First-principles data

Crystal, Space group, Case, Method, Remark, Calculated band gap [eV], measured
CoPt2Pd, P4/mmm, "(110) surface, 5.7 Å film", PBEsol+DMFT, -, 0.00, -
TaNb2Se6H3, Cm, -, evGW0@PBEsol, -, 2.23, -
Sc3Rh4Cu, R-3m, "(10-10) surface, 5.1 Å film", HSE12, -, 0.00, -
cryolite-type sodium hexafluoroscandate, -, -, HISS, -, 10.37, -
Li₈Pb₃, No. 12, -, optB86b-vdW, -, 0.00, -
IrB₃, No. 194, -, DFT-PBEsol, -, 0.00, -
HfCoAl, No. 189, "(101̄0) facet, film thickness 5.9 Å", DFT-r2SCAN, -, 0.00, -
Ti4VGa5, P4/mmm, "(110) surface, 3.9 Å film", PBEsol+DMFT, -, 0.00, -
palladium tetrafluoride, No. 43, "(100) facet, film thickness 11.5 Å", DFT (LDA), -, 0.00, -
Ir₃Ge, No. 140, "(101) facet, film thickness 4.4 Å", DFT-r2SCAN, -, 0.00, -
Sc₂AlB₃N₆, No. 157, -, HSEsol, -, 3.55, -
Fe₅O₈, No. 12, -, DFT-HSE06, doubtful, 1.26, -
La₂Ni₃Si₂, No. 12, -, HISS+SOC, -, 0.00, -
Rh₂Co₃Ni, No. 12, -, DFT-PBEsol, -, 0.00, -
LaGd₃Cd₁₂, No. 187, -, DFT-PBEsol, -, 0.00, -
Co₅NiGa₆, -, "thin film exposing the (010) face, approximately 12 Å thick, {110} in cubic notation", DFT-HSE06, -, 0.00, -
HfTiS₄, No. 4, "(100) facet, film thickness 17.4 Å", DFT-HSE06, -, 1.29, -
Ca₃VN₃, No. 63, "(001) facet, film thickness 12.5 Å", DFT-HSE06, -, 0.91, -
AgZnPO4, I-4, -, GW (G0W0@r²SCAN), -, 4.42, -
IrCo, No. 62, "(010) facet, film thickness 8.4 Å", r²SCAN+rVV10, -, 0.00, -
RhSn₂, No. 140, -, DFT-HSE06, -, 0.00, "band gap = 0 eV (C16, a metal, no gap)"
CsScCdCl₆, No. 149, "(112̄0) facet, film thickness 6.7 Å", MS-PBEl, -, 4.18, -
In₄Al₂P₃Sb₃, No. 8, -, DFT-PBEsol, -, 0.00, -
CaLaPdAu, -, "(110) film, about 10 Å thick", DFT-HSE06, -, 0.00, -